First-principles data

CaCu5-type YFe5 by r2SCAN meta-GGA => energy width ΔE of the hyperbolic window 0.00 eV, average interband ε₂ between 800 and 2500 nm 34